G₀W₀@r2SCAN (with r2SCAN's spin-orbit coupling added) predicts that diantimony tetroxide (SbO$_{2}$) (space group C2, No. 5) has a calculated lowest direct G₀W₀ quasiparticle gap including SOC of 2.32 eV and a calculated offset of the smallest direct gap above the band gap in G0W0 with SOC of 0.56 eV.

G₀W₀@r2SCAN (with r2SCAN's spin-orbit coupling added) predicts that silver aluminium sulfide (AgAlS$_{2}$) (space group P3m1, No. 156) has a calculated lowest direct G₀W₀ quasiparticle gap including SOC of 3.14 eV and a calculated offset of the smallest direct gap above the band gap in G0W0 with SOC of 0.07 eV.

G₀W₀@r2SCAN predicts that Mg$_{2}$Be$_{2}$ON$_{2}$ (space group R$\bar{3}$m, No. 166) has a calculated lowest direct G₀W₀ quasiparticle gap including SOC of 6.51 eV and a calculated offset of the smallest direct gap above the band gap in G0W0 with SOC of 0.02 eV.

G₀W₀@r2SCAN (with r2SCAN's spin-orbit coupling added) gives Ga$_{2}$Se$_{2}$S (space group Cc, No. 9) a calculated lowest direct G₀W₀ quasiparticle gap including SOC of 3.02 eV and a calculated offset of the smallest direct gap above the band gap in G0W0 with SOC of 0.00 eV.

G₀W₀@r2SCAN (with r2SCAN's spin-orbit coupling added) predicts that OsSbTe (space group P2$_{1}$, No. 4) has a calculated lowest direct G₀W₀ quasiparticle gap including SOC of 1.45 eV and a calculated offset of the smallest direct gap above the band gap in G0W0 with SOC of 0.22 eV.

G₀W₀@r2SCAN gives vanadium(V) oxide (V$_{2}$O$_{5}$) (space group P321, No. 150) a calculated lowest direct G₀W₀ quasiparticle gap including SOC of 3.99 eV and a calculated offset of the smallest direct gap above the band gap in G0W0 with SOC of 0.01 eV.

G₀W₀@r2SCAN (with r2SCAN's spin-orbit coupling added) predicts that ordered Hg$_{0.25}$Cd$_{0.75}$Te (space group P$\bar{4}$3m, No. 215) has a calculated lowest direct G₀W₀ quasiparticle gap including SOC of 0.97 eV and a calculated offset of the smallest direct gap above the band gap in G0W0 with SOC of 0.00 eV.

G₀W₀@r2SCAN (with r2SCAN's spin-orbit coupling added) gives Ca$_{3}$PtAs$_{2}$ (space group Pnma, No. 62) a calculated lowest direct G₀W₀ quasiparticle gap including SOC of 0.51 eV and a calculated offset of the smallest direct gap above the band gap in G0W0 with SOC of 0.03 eV.

G₀W₀@r2SCAN (with r2SCAN's spin-orbit coupling added) predicts that Tl$_{2}$CdSnTe$_{4}$ (space group I$\bar{4}$2m, No. 121) has a calculated lowest direct G₀W₀ quasiparticle gap including SOC of 1.06 eV and a calculated offset of the smallest direct gap above the band gap in G0W0 with SOC of 0.14 eV.

G₀W₀@r2SCAN (with r2SCAN's spin-orbit coupling added) predicts that sodium tetratungstate (Na$_{2}$W$_{4}$O$_{13}$) (space group P$\bar{1}$, No. 2) has a calculated lowest direct G₀W₀ quasiparticle gap including SOC of 4.51 eV and a calculated offset of the smallest direct gap above the band gap in G0W0 with SOC of 0.23 eV.

G₀W₀@r2SCAN predicts that Ca3Sc2Si3O12 (space group Ia-3d) has a calculated lowest direct G₀W₀ quasiparticle gap including SOC of 7.40 eV and a calculated offset of the smallest direct gap above the band gap in G0W0 with SOC of 0.00 eV.

G₀W₀@r2SCAN (with r2SCAN's spin-orbit coupling added) predicts that KBa$_{4}$Bi$_{3}$O (space group I4/mcm, No. 140) has a calculated lowest direct G₀W₀ quasiparticle gap including SOC of 1.53 eV and a calculated offset of the smallest direct gap above the band gap in G0W0 with SOC of 0.10 eV.